Simulation summary

Crystal  Method  r(Si-S), leaving ligand, reactant geometry [angstrom]  Total Wiberg-Mayer bond order to the leaving ligand  Relaxed bond stiffness (inverse compliance) of the bond being cleaved [N/m]  q_Bader(leaving ligand) in the reactant [e]  ΔE_elec for dissociation into unrelaxed fragments [kJ mol⁻¹]
gas-phase reaction Si(NMe2)3(SH) → Si(NMe2)3 + SH  PBE0-D3(BJ)  2.162  0.86  206  -0.73  405